First-principles data

## unsupported (210) thin film of brookite-phase TiO2 with 4 cation layers, indexed in a 9.2 × 5.4 × 5.1 Å basis, double-sided HF adsorption, 4 per side per 73 Å² cell
r2SCAN+rVV10 results
remark: not checked against measurements; these methods wrongly put other TiO2 phases below rutile
energy above the bulk rutile polymorph (P42/mnm) plus free HF at 0 K: -128.3 meV per cation
relative energy of the corresponding bulk phase (bulk rutile, P42/mnm, taken as zero): -15.8 meV per cation